[DD-PBE0 on HSE06 geometries] monoclinic hafnium oxide, Al_Hf–Cu_i center, charge -1, spin 1/2, about C1 symmetry, nucleus: Hf with 7 O at 2.04 to 2.27 Å, 4.53 Å from the atom with the most spin (remark: hardly checked against measurements for such a metal; this charge is never the stable one; the orbital term is left out, and may be large; the isotropic part lacks core polarization): isotropic hyperfine coupling constant of ¹⁷⁷Hf = 36.1 MHz, axial part (A∥ − A_iso)/2 of the ¹⁷⁷Hf hyperfine tensor = 1.00 MHz